Calculated properties

compound & symmetry & theory & theoretical energy gap [eV] \\
\hline
NaLiMnCl$_{4}$ & Imma & HSE06 & 5.2 \\